DFT results

| compound | symmetry | case | theory | volume [Å³ per atom] |
|---|---|---|---|---|
| wurtzite GeC | P63mc | -0.75% biaxial strain in the (0001) plane | PET-OMat-S (machine-learned potential) | 12 |